r2SCAN+SOC gives the GaTi2(001) surface (No. 63) (film thickness 6.8 Å) a density of states within about 0.2 eV of the Fermi level of 1.375 states/eV per atom.
DFT-PBEsol gives the α-UO3(10-10) surface (No. 164) (film thickness 16.3 Å) an ionization potential of 7.35 eV.
hybrid DFT (HSE06) predicts that chlorine at the bromine position (Cl_Br) in MnFrBr3 (No. 194) (1/18 substitution) (remark: not the ground state) has a calculated widest gap near the Fermi level of 3.949 eV, a calculated gap between filled and empty levels of 3.949 eV, a net spin moment of the cell of 30 μB and a largest spin moment on one atom of 4.658 μB.
DFT (r2SCAN) gives In6Rh4Sc5Hf (No. 38) a density of 7.907 g/cm³, a mean distance to the nearest neighbour of 2.811 Å, a lattice constant a of 6.582 Å, a lattice constant b of 12.83 Å, a lattice constant c of 7.481 Å and a mean distance from Hf to its 12 nearest neighbours of 3.030 Å.
MGGAC predicts that the (100) surface of TiTaNb (I4mm) (8.2 Å film) has a density of states within about 0.2 eV of the Fermi level of 1.069 states/eV per atom.
PET-OMat-S (machine-learned potential) predicts that a neutral missing sulfur atom (v_S) (site 7 of 7) in Mo2Ta2S7Te (No. 156) (36-atom cell, μi = μi(pure element)) (remark: doubtful: it includes the strain energy of another functional's geometry) has a defect formation energy of 3.10 eV.
hybrid DFT (HSE06) predicts that V5KS8 (No. 12) (remark: doubtful: the average over energy may be far from the value at the Fermi level itself, and can even change the other way) has a density of states within about 0.4 eV of the Fermi level of 0.008 states/eV per atom.
HSE06@PBE gives a film with its surfaces parallel to the (110) planes of ZrO2 (roughly 7 angstroms thick) an ionization potential of 7.12 eV.
DFT-PBEsol gives a neutral missing nitrogen atom (v_N) (site 5 of 5) in Zr3Hf3CN5 (No. 25) (24-atom cell, μi = μi(pure element)) a defect formation energy of 3.27 eV.
GAM gives AlIrMo (No. 74) (remark: without LO-TO splitting) a top optical phonon of 410 cm⁻¹.
DFT (r2SCAN) predicts that a neutral missing strontium atom (v_Sr) in MgSr3O (No. 221) (40-atom supercell) has a mean outward shift of the defect site's first shell of neighbours of 0.211 Å and a largest shift of a host atom of 0.211 Å.
DFT (LDA) predicts that the (110) surface of HfZrGa2 (I41md) (5.4 Å film) (remark: doubtful: it includes the strain energy of another functional's geometry) has a surface energy of 1.83 J/m².
hybrid DFT (HSE06) predicts that a neutral germanium antisite on the platinum site (Ge_Pt) in filled skutterudite Pt4LaGe12 (34-atom cell, μi = μi(pure element)) (remark: doubtful: it includes the strain energy of another functional's geometry) has a defect formation energy of 1.74 eV.
DFT-PBEsol gives the alpha-TeO2(100) surface (No. 92) (film thickness 7.3 Å) a surface energy of 0.44 J/m².
DFT-PBEsol gives Bi4Sc5Se (No. 139) an elastic constant C33 of 157.9 GPa, an elastic constant C44 of 23.99 GPa, a Poisson's ratio (Hill average) of 0.275, a longitudinal speed of sound in a polycrystal of 3.896 km/s, a transverse speed of sound in a polycrystal of 2.171 km/s and an elastic Debye temperature of 246.4 K.
WC predicts that In3Rh2La3 (No. 189) has a calculated band gap of 0.00 eV.
hybrid DFT (HSE06) predicts that a film with its surfaces parallel to the (11-20) planes of AlSrSiH (thickness ~8 Å, Cl replacing the outermost H atoms) has a calculated smallest direct gap of 1.428 eV.
DFT (r2SCAN) gives the Cu2BSe3(100) surface (No. 36) (film thickness 5.5 Å) a mean distance to the nearest neighbour of 2.139 Å, a distance between the film's outermost nuclei of 3.571 Å and a shortest distance between two atoms of 2.038 Å.
DFT (r2SCAN) predicts that the Sn4CuNiCa2(010) surface (No. 38) (film thickness 10.9 Å) has a mean distance to the nearest neighbour of 2.697 Å, a distance between the film's outermost nuclei of 9.409 Å and a shortest distance between two atoms of 2.451 Å.
DFT (r2SCAN) gives Sn2Ca4N (No. 141) a calculated band gap of 0.00 eV.
hybrid DFT (HSE06) predicts that LaCrF6 (Fm-3m) has a calculated band gap of 5.79 eV.
DFT-PBEsol predicts that zinc at the gallium position (Zn_Ga) in MAX-phase GaTa2C (1/8 substitution) has a density of states within about 0.4 eV of the Fermi level of 0.351 states/eV per atom.
vdW-DF2 predicts that a 2D slab of HfTeSe4 (No. 10) (N = 3 layers) has an electron affinity of 4.96 eV.
r2SCAN+D3(BJ)-ATM gives the (001) surface of AuCu (I41/amd) (12.0 Å film) (remark: doubtful) a density of states within about 0.2 eV of the Fermi level of 0.338 states/eV per atom.
DFT (LDA) predicts that the (010) surface of Zn2HfO4 (Pbam) (4.8 Å film) has an electron affinity of 3.41 eV.
mBEEF gives the CuAl2-type NiTa2(100) surface (film thickness 12.3 Å) a work function of 3.67 eV.
DFT (r2SCAN) predicts that Ca5Ba4Se3Te6 (No. 5) has a volume of 35.3 Å³ per atom.
TM gives the (11-20) surface of Y2PdSe (R-3m) (5.9 Å film) (remark: doubtful: it includes the strain energy of another functional's geometry) a surface energy of 1.25 J/m².
SCAN+rVV10 gives silicon at the gallium position (Si_Ga) (site 1 of 4) in AlGa4P3As2 (No. 160) (1/16 substitution) (remark: doubtful: it includes the strain energy of another functional's geometry) a substitution energy of 1.47 eV.
DFT (r2SCAN) gives Pb substituting for Tl in Tl3TaS4 (I-43m) (1 in 12) a substitution energy of 1.36 eV.
BEEF-vdW predicts that the Zn2MgS2Se(100) surface (No. 44) (film thickness 5.8 Å) (remark: doubtful: it includes the strain energy of another functional's geometry) has a surface energy of 0.50 J/m².
hybrid DFT (HSE06) gives cadmium at the zinc position (Cd_Zn) in Al2ZnTe4 (No. 82) (1/5 substitution) a lattice constant a of 6.071 Å, a lattice constant c of 11.88 Å, a mean distance from the doped site to its 4 nearest neighbours of 2.826 Å and a change in volume per atom of 1.220 %.